At the HSE level, monoclinic Cu₂Ga₂TeS₃ [No. 5] shows a theoretical least direct gap of 1.77 eV.
According to r²SCAN, orthorhombic SrSmAl₃O₇ [No. 35] has a shear modulus of 60 GPa and a Young's modulus of 155 GPa.